Simulation summary

* Sc4AsS3 (I4/mmm): r2SCAN+rVV10 mean atomic volume 18 A^3/atom